Calculated properties

| compound | space group | system | functional | remark | result |
|---|---|---|---|---|---|
| CuIrBa₂ | R3m | biaxially strained by +1.5% in the (0001) plane, cell otherwise fixed | DFT (r2SCAN) | doubtful | mean Fermi velocity 2.650 10⁵ m/s |
| ScRhAu2 | P4/mmm | - | DFT-LDA | doubtful | mean Fermi velocity 4.243 10⁵ m/s |
| MoPt2 | I4/mmm | - | rev-vdW-DF2 | - | mean Fermi velocity 2.271 10⁵ m/s |
| MgHf | P4/nmm | using the HfCd cell parameters | DFT (r2SCAN) | doubtful | mean Fermi velocity 4.456 10⁵ m/s |
| HfGe | Cmcm | - | TM | doubtful | mean Fermi velocity 4.629 10⁵ m/s |
| Ga₂CuPd | P4/mmm | using the PdCuAl₂ cell parameters | optB88-vdW | doubtful | mean Fermi velocity 10.09 10⁵ m/s |
| Hf₂SiGe | Amm2 | using the Ti₂SiGe cell parameters | DFT (PBEsol) | doubtful | mean Fermi velocity 5.520 10⁵ m/s |
| Pt₂W | I4/mmm | - | hybrid DFT (HSE06) | doubtful | mean Fermi velocity 3.364 10⁵ m/s |
| LaNi2Ga | R-3m | on the lattice of LaNi2Si | DFT (PBEsol) | - | mean Fermi velocity 4.099 10⁵ m/s; Drude plasma energy (mean over directions) 4.965 eV; Drude plasma energy (in the basal plane) 5.393 eV; Drude plasma energy (along c) 3.974 eV; resistivity times mean free path, ρλ (mean over directions) 9.972 10⁻¹⁶ Ω m²; resistivity times mean free path, ρλ (in the basal plane) 8.582 10⁻¹⁶ Ω m² |
| FeS (iron(II) sulfide) | P6₃/mmc | - | DFT (r2SCAN) | doubtful | mean Fermi velocity 2.750 10⁵ m/s |
| RuPtGa2 | P4/mmm | - | MS1 | doubtful | mean Fermi velocity 6.494 10⁵ m/s |
| InPt₂W | P4/mmm | - | OFR2 | doubtful | mean Fermi velocity 4.156 10⁵ m/s |
| Sn₂AgSc | P4/mmm | - | rMS-RPBEl | doubtful | mean Fermi velocity 5.894 10⁵ m/s |
| Ni₂NbTa | P4/mmm | - | DFT (r2SCAN) | doubtful | mean Fermi velocity 4.318 10⁵ m/s |
| InPd₃ | Pm3̄m | - | PBEsol+SOC | doubtful | mean Fermi velocity 3.481 10⁵ m/s |
| Ga₂LaMg | P4/mmm | - | optPBE-vdW | doubtful | mean Fermi velocity 5.314 10⁵ m/s |